| Crystal | Space group | Case | Theory | Net spin on all the Hf atoms [electrons] | Net spin on all the O atoms [electrons] | Net spin on all the Si atoms [electrons] |
|---|---|---|---|---|---|---|
| monoclinic HfO2 | P21/c | Si on Hf's site next to a vacancy of O, charge -1, spin 1/2, on the O site with 3 Hf at a mean 2.08 Å, about C1 symmetry | PBEsol on HSE06 geometries | 0.24 | 0.28 | 0.48 |